Ca4Ga6O13 in I-43m by HSE12s => ν_VRH 0.356, longitudinal wave speed c_L in a polycrystal 6.211 km s⁻¹, shear sound speed (polycrystalline) 2.936 km s⁻¹, elastic-constant Debye temperature T_D 393.1 K
LaCuSn in P63mc by r²SCAN => ν_VRH 0.246, longitudinal wave speed c_L in a polycrystal 4.263 km s⁻¹, shear sound speed (polycrystalline) 2.475 km s⁻¹, elastic-constant Debye temperature T_D 279.1 K
rock-salt LaP in Fm-3m by GGA-PBEsol => ν_VRH 0.252, longitudinal wave speed c_L in a polycrystal 5.148 km s⁻¹, shear sound speed (polycrystalline) 2.964 km s⁻¹, elastic-constant Debye temperature T_D 328.0 K
ZrTi2O in Imma by GGA-PBEsol => ν_VRH 0.245, longitudinal wave speed c_L in a polycrystal 7.033 km s⁻¹, shear sound speed (polycrystalline) 4.089 km s⁻¹, elastic-constant Debye temperature T_D 553.7 K
KBaTa2O6 in Fm-3m by HSE => ν_VRH 0.258, longitudinal wave speed c_L in a polycrystal 6.738 km s⁻¹, shear sound speed (polycrystalline) 3.848 km s⁻¹, elastic-constant Debye temperature T_D 539.5 K
Ba2RhNbO6 in Fm-3m by GGA-PBEsol => ν_VRH 0.274, longitudinal wave speed c_L in a polycrystal 6.536 km s⁻¹, shear sound speed (polycrystalline) 3.645 km s⁻¹, elastic-constant Debye temperature T_D 514.5 K
MgMn4Sn in F-43m by GGA-PBEsol => ν_VRH 0.331, longitudinal wave speed c_L in a polycrystal 6.077 km s⁻¹, shear sound speed (polycrystalline) 3.054 km s⁻¹, elastic-constant Debye temperature T_D 434.1 K
HfNi3 in Pm-3m by GGA-PBEsol => ν_VRH 0.311, longitudinal wave speed c_L in a polycrystal 5.179 km s⁻¹, shear sound speed (polycrystalline) 2.711 km s⁻¹, elastic-constant Debye temperature T_D 389.4 K
WMoRuCo in Pmm2 by GGA-PBEsol => ν_VRH 0.334, longitudinal wave speed c_L in a polycrystal 5.803 km s⁻¹, shear sound speed (polycrystalline) 2.897 km s⁻¹, elastic-constant Debye temperature T_D 405.2 K
Ti2Fe3S4 in Cm by GGA-PBEsol => ν_VRH 0.258, longitudinal wave speed c_L in a polycrystal 5.916 km s⁻¹, shear sound speed (polycrystalline) 3.377 km s⁻¹, elastic-constant Debye temperature T_D 464.0 K
B2 NiIn by PET-OMAD-S (machine-learned potential) => ν_VRH 0.360, longitudinal wave speed c_L in a polycrystal 4.285 km s⁻¹, shear sound speed (polycrystalline) 2.002 km s⁻¹, elastic-constant Debye temperature T_D 272.6 K
Rb2SBr6 in Fm-3m by GGA-PBEsol => ν_VRH 0.277, longitudinal wave speed c_L in a polycrystal 2.423 km s⁻¹, shear sound speed (polycrystalline) 1.347 km s⁻¹, elastic-constant Debye temperature T_D 142.8 K